According to r²SCAN on r²SCAN+rVV10 geometries, the reaction S-S + CH3OH → S-OCH3 + H-S of one molecule with one S-S bond in a-GeS2 (lowest identified by screening such bonds) (remark: barely checked against measurements; a learned potential made the glass; probably about 0.2 eV too low, to judge by coupled cluster on molecules; a higher saddle may lie on the way) has a transition-state energy relative to the gas-phase molecule and pristine glass of 2.49 eV. According to DFT-r2SCAN, an O atom (bonded to 1 In, 2 Ga and 1 Zn at 1.88 to 2.54 Å) in In-Ga-Zn oxide (amorphous, 2:3:1 metal atomic ratio) (melt-quench model no. 7, without defects) (remark: such values missed their lab check; a learned potential made the glass) has a ¹⁷O quadrupolar coupling constant C_Q of -2.06 MHz and a quadrupolar asymmetry of 0.15. According to DFT-HSE06, a nitrogen-site vacancy in h-boron nitride (P63/mmc) (total magnetic moment 0 μB for q = +1 and 1 μB for q = 0) (remark: other motions may carry the capture; such barriers missed their lab check, and real ones can be far lower) has a ΔEb for e⁻ capture (Marcus), initial charge state +1 of 0.74 eV. At the DFT (LDA) level, polar orthorhombic (Pca21) HfO2 with Y on 6.25% of the cation sites and Mo on 3.12% of the cation sites (stress-free, one quasi-random Hf29Y2MoO64 cell, uniform polarization reversal with the polar and spacer layers swapping roles) (remark: not checked against measurements; another path to the same state is lower) shows a polarization switching barrier of 125.9 meV per formula unit. According to r²SCAN ΔSCF on r²SCAN+rVV10 geometries, an N atom (bonded to 2 H and N; donating 2 H bonds to O) of intact adsorbed N2H4 on pristine (101) facet of anatase TiO2 (0.86 nm⁻² coverage) (remark: not checked against measurements) has a N 1s binding energy shift relative to N bonded to 2 H and N in gas-phase N2H4 of -0.88 eV, an initial-state contribution to the N 1s core-level shift relative to N bonded to 2 H and N in gas-phase N2H4 of 1.00 eV and a final-state contribution to the N 1s core-level shift relative to N bonded to 2 H and N in gas-phase N2H4 of -1.88 eV. At the DFT-r2SCAN level, an O atom (bonded to 4 In; 3.91 Å from the defect) at interstitial H (charge +1; as a hydroxyl; nearest metals In at 2.6 Å, In at 2.7 Å, In at 2.8 Å, In at 2.9 Å and In at 3.0 Å) in amorphous indium zinc oxide with an atomic In:Zn ratio of 2:1 (remark: such values missed their lab check; a learned potential made the glass) shows a ¹⁷O quadrupolar coupling constant C_Q of 1.88 MHz and a quadrupolar asymmetry of 0.69. According to RPBE + transition-state theory with a kT/h prefactor, an unbroken Hf-O bond near the interface between amorphous HfO2 and a single WSe2 layer (2.4 Å into the amorphous HfO2 from interface 1, total charge 0, reaction: Hf-O + HF → Hf-F + H-O) (remark: one path at one site in one model; not checked against measurements) has a log10(k_forward [s⁻¹]), ZPE included, at 125 °C of -0.7, a log10(k_forward [s⁻¹]), ZPE included, at 400 °C of 5.1, a log10 of the backward rate constant in s⁻¹, including ZPE correction, at 125 °C of -0.9 and a log10 of the backward rate constant in s⁻¹, including ZPE correction, at 400 °C of 5.0. According to transition-state theory on RPBE with r²SCAN+rVV10's prefactor, one Pd adatom at the triangular-microfaceted B step of the Zn(0001) surface (remark: the same calculation in r2SCAN+rVV10 missed its lab check on barriers; a lower route may have been missed; a lower site may have been missed; the adatom is metastable, as it's lower once it enters or rearranges the surface; the prefactor is assumed, and may be tenfold off) has an intralayer hop rate per path on the terrace, 25 °C of 3e+07 s⁻¹, an intralayer hop rate per path on the terrace, 100 °C of 2.7e+08 s⁻¹, an intralayer hop rate per path on the terrace, 250 °C of 3.3e+09 s⁻¹ and an intralayer hop rate per path on the terrace, 400 °C of 1.3e+10 s⁻¹.